DFT results

BaCdSe2 (space group P63/mmc, #194)
functional: SG4
calculated VBM–CBM gap: 1.03 eV

NaRbSeO4 (space group I-4, #82)
functional: MS-B86bl
formation energy from the elements: -1.32 eV/atom

Ga5AlN4Sb2 (space group Pmm2)
functional: DFT-PBEsol
formation energy from the elements: -0.21 eV/atom

MgY3C (space group Pm-3m, #221)
functional: AM05
average DOS within approximately ±0.2 eV of the Fermi level: 1.388 states/eV per atom

InGa2AlSb4 (space group R3m, #160)
functional: DFT-HSE06
calculated minimum direct band gap: 0.410 eV

RuRh2Pt (space group P4/mmm, #123)
functional: DFT-HSE06
calculated VBM–CBM gap: 0.00 eV

ordered Zr1.5Ti1.5C2 (space group C2, #5)
functional: PET-OMAD-S (machine-learned potential)
min. optical phonon freq. at Γ (imag. as negative): 159.6 cm⁻¹

NaTbO2 (space group I41/amd), +1% biaxial strain in the (001) plane
functional: PET-OMat-S (machine-learned potential)
average volume per atom: 14.2 Å^3/atom

LiTlS (space group P3m1, #156), strained +3.38% in shear between [0001] and [1-100]
functional: r²SCAN+D4
E(ε) − E(0): 0.353 meV atom⁻¹
shear stress: 0.151 GPa

Mg5S3SeTe (space group Imm2)
functional: r²SCAN0
calculated VBM–CBM gap: 3.52 eV

At2Cl (space group C2, #5), in the At2Br lattice
functional: r²SCAN+D3(BJ)
remark: without LO-TO splitting
highest-frequency Γ mode without LO–TO splitting: 248 cm⁻¹

Nb2Ti2CN3 (space group Pm, #6)
functional: SevenNet-l3i5 (machine-learned potential)
bulk modulus B: 270 GPa

ZrSeS (space group P2/m, #10)
functional: rVV10
average volume per atom: 24.6 Å^3/atom

BaMnCoP2 (space group I-4m2, #119)
functional: DFT-HSE06
average DOS within approximately ±0.2 eV of the Fermi level: 0.304 states/eV per atom
arithmetic mean of the Voigt and Reuss shear moduli: 66.88 GPa
modulus of elasticity (Hill average): 163.0 GPa
elastic tensor component C11: 234.2 GPa
elastic tensor component C12: 42.97 GPa
elastic tensor component C13: 55.62 GPa

Mg2HgTe3 (space group Cc)
functional: DFT-r2SCAN
CBM effective mass: 0.17 m₀

AgZnHgI5 (space group P1, #1)
functional: DFT-PBEsol
mean high-frequency relative permittivity: 5.022
direction-averaged n(0): 2.241

Ti4AgAl3 (space group I4/mmm)
functional: DFT-HSE06
formation energy from the elements: -0.30 eV/atom

Cs2InP (space group Amm2, #38)
functional: DFT-HSE06
calculated VBM–CBM gap: 0.71 eV

KAuCl2 (space group R-3m, #166)
functional: DFT-PBEsol
static dielectric constant ε_0: 3.8

AgNi2Ga (space group P4/mmm, #123)
functional: MACE-MPA-0 (machine-learned potential)
formation energy from the elements: -0.08 eV/atom

SrHOBr (space group P63mc, #186)
functional: DFT-r2SCAN
min. optical phonon freq. at Γ (imag. as negative): 38.40 cm⁻¹

In3BP3Sb (space group Amm2)
functional: DFT-PBEsol
min. optical phonon freq. at Γ (imag. as negative): 49.07 cm⁻¹

In2AlP2As (space group P3m1, #156)
functional: DFT-PBEsol
bulk modulus B: 68 GPa

Cs2SeCl4Br2 (space group I4/mmm)
functional: MS2
average volume per atom: 32.6 Å^3/atom

In3AlP3As (space group Amm2, #38), (010) plane strained biaxially by -2.4%
functional: DFT-r2SCAN
E(ε) − E(0): 12.74 meV atom⁻¹
mean in-plane stress σ_∥ (positive = tensile): -3.445 GPa

CaV2PdO8 (space group P-3, #147)
functional: DFT-PBEsol
elastic tensor component C33: 112.2 GPa
elastic tensor component C44: 23.36 GPa
ν_H: 0.268
polycrystalline longitudinal elastic wave velocity v_l: 4.165 km/s
polycrystalline shear wave velocity: 2.344 km/s
Debye temperature Θ_D from the average sound velocity: 326.4 K

Bi4S3 (space group R-3m, #166), in the Bi4Se3 lattice
functional: DFT (LDA)
calculated VBM–CBM gap: 0.00 eV

Fr2KYCl6 (space group Fm-3m, #225)
functional: DFT-HSE06
calculated VBM–CBM gap: 6.31 eV

BaPt3Si2 (space group P6/mmm, #191)
functional: PET-OMat-S (machine-learned potential)
average volume per atom: 18.9 Å^3/atom

NaAlSnTeSe3 (space group P1, #1), external pressure of 4 GPa
functional: DFT-r2SCAN
min. optical phonon freq. at Γ (imag. as negative): 51.19 cm⁻¹
mean high-frequency relative permittivity: 6.349
direction-averaged n(0): 2.520

In7P2As3Sb2 (space group R3m), -1.5% uniaxial strain along [1-100]
functional: DFT-r2SCAN
E(ε) − E(0): 1.284 meV atom⁻¹
uniaxial stress (tension positive): -1.012 GPa

CaCoCu2O4 (space group P4/mmm)
functional: DFT-PBEsol
formation energy from the elements: -1.19 eV/atom